First-principles data

compound  space group  functional  lowest optical phonon at the zone centre (negative if imaginary) [cm⁻¹]
H5NF2  Imm2  rVV10  102.9